Computed values

According to rev-vdW-DF2, an adlayer of iPr-amd on Al/Co-terminated CoAl(110) (1.6 nm² cell, iPr-amd: N,N'-diisopropylacetamidinate) has an electron work function at a surface coverage of 1.3 nm⁻² of 3.65 eV, a mean Bader partial charge summed over each adsorbate, at 1.3 adsorbates per square nanometer of -1.32 e, an electron work function at a surface coverage of 1.9 nm⁻² of 3.24 eV and a mean Bader partial charge summed over each adsorbate, at 1.9 adsorbates per square nanometer of -1.11 e.